orthorhombic GeSi5P4 (Imm2) by r2SCAN, averaged at 300 K => avg. mh* 0.31 m₀
cubic TeO3 (Fd-3m) by r2SCAN, averaged at 300 K => avg. mh* 3.49 m₀
cubic LiSbSe2 (Fd-3m) by r2SCAN, averaged at 300 K => avg. mh* 0.87 m₀
Li7BiO6 (R3) by r2SCAN, averaged at 300 K => avg. mh* 6.38 m₀
cubic Mn3GeS4 (Pm-3m) by r2SCAN+rVV10, averaged at 300 K => avg. mh* 0.09 m₀
rhombohedral LiNbS2 (R3m) by r2SCAN+rVV10, averaged at 300 K => avg. mh* 0.59 m₀
zincblende ZnSe (F-43m) by r2SCAN, averaged at 300 K => avg. mh* 0.67 m₀ [measured: hole mass 0.6 m_e (density-of-states)]
orthorhombic BaNb2O4 (Pbcm) by r2SCAN, averaged at 300 K => avg. mh* 0.61 m₀
hexagonal WMoSe4 (P-6m2) by r2SCAN, averaged at 300 K => avg. mh* 0.72 m₀
trigonal Ca5Ge5H2Br14 (P3m1) by r2SCAN, averaged at 300 K => avg. mh* 0.66 m₀
MoO3 (P21/c) by r2SCAN+D4, averaged at 300 K => avg. mh* 3.66 m₀
tetragonal perovskite SrSnO3 by r2SCAN, averaged at 300 K => avg. mh* 2.13 m₀
monoclinic Rb2Cr3Se4 (Cm) by r2SCAN+rVV10, averaged at 300 K => avg. mh* 1.28 m₀
rhombohedral AgBiTe2 (R-3m) by r2SCAN, averaged at 300 K => avg. mh* 0.218 m₀
trigonal GaAsBr (P-3m1) by r2SCAN+rVV10, averaged at 300 K => avg. mh* 0.63 m₀
CuIn2Se3I (P1) by r2SCAN+rVV10, averaged at 300 K => avg. mh* 0.79 m₀